Computed values

compound & case & observed & theory & electron affinity [eV] \\
\hline
(10-10)-oriented w-InN surface & 6.1 Å slab & InN (P63mc): electron affinity = 5.8 eV (approximate value) & PBE+D3 & 4.42 \\